compound & system & method & remark & vibrational frequency in the harmonic approximation [cm-1] \\
\hline
hydroxylated α-cristobalite SiO$_2$(101) (single silanols, 4.9 OH/nm²) & band of the N-H stretch of hydrogen-bonded NH2 bonded to Mo (one mode per cell) at the reacting site after the step O-MoOCl3* + NH3 → O-MoOCl2(NH2)* + HCl (earlier: MoOCl4 binds at O-H and loses Cl as HCl), cell area 1.6 nm² & rev-vdW-DF2 & such values missed their lab check in r2SCAN+rVV10; the product may have lower forms & 3176 \\